First-principles data

Within r2SCAN+rVV10, BaTiSe3 (P63/mmc) (remark: elastically unstable) is found to have an elastic constant (C11) of 80.9 GPa, an elastic constant (C12) of 35.4 GPa, an elastic constant (C13) of 21.0 GPa, an elastic constant (C33) of 104 GPa and an elastic constant (C44) of -5.7 GPa.
MnCr₅V₆ (Immm, No. 71) was studied in DFT (r2SCAN), where its elastic constant (C11) equals 211 GPa, its elastic constant (C12) equals 60.0 GPa, its elastic constant (C13) equals 121 GPa, its elastic constant (C22) equals 271 GPa, its elastic constant (C23) equals 60.9 GPa and its elastic constant (C33) equals 211 GPa.
Al₄Rh₂La₃ (C2/m, No. 12) was studied in DFT (r2SCAN), where its elastic constant (C44) equals 36.7 GPa, its elastic constant (C55) equals 24.9 GPa, its elastic constant (C66) equals 38.4 GPa, its elastic constant (C15) equals 3.0 GPa, its elastic constant (C25) equals 3.5 GPa and its elastic constant (C35) equals 3.1 GPa.
Y3Si2O6Cl5 (C2/m) was studied in DFT (r2SCAN), where its elastic constant (C44) equals 17.6 GPa, its elastic constant (C55) equals 39.8 GPa, its elastic constant (C66) equals 16.9 GPa, its elastic constant (C15) equals -1.1 GPa, its elastic constant (C25) equals -2.0 GPa and its elastic constant (C35) equals 0.8 GPa.
Bi₃AsTe₂ (C2/c, No. 15) was studied in r2SCAN+rVV10, where its elastic constant (C44) equals 31.3 GPa, its elastic constant (C55) equals 33.1 GPa, its elastic constant (C66) equals 18.1 GPa, its elastic constant (C15) equals -15.8 GPa, its elastic constant (C25) equals 16.7 GPa and its elastic constant (C35) equals -8.7 GPa.
Within r2SCAN+rVV10, C22H20N2O3 (P1) is found to have an elastic constant (C11) of 14.0 GPa, an elastic constant (C12) of 10.6 GPa, an elastic constant (C13) of 9.6 GPa, an elastic constant (C22) of 20.6 GPa, an elastic constant (C23) of 9.6 GPa and an elastic constant (C33) of 17.3 GPa.
Within DFT (r2SCAN), CoZrGe (P4/nmm, No. 129) is found to have an elastic constant (C11) of 204 GPa, an elastic constant (C12) of 49.0 GPa, an elastic constant (C13) of 117 GPa, an elastic constant (C33) of 241 GPa, an elastic constant (C44) of 68.5 GPa and an elastic constant (C66) of 112 GPa.
Nd₃SbO₇ (Cmcm, No. 63) was studied in DFT (r2SCAN), where its elastic constant (C44) equals 67.9 GPa, its elastic constant (C55) equals 104 GPa and its elastic constant (C66) equals 79.3 GPa.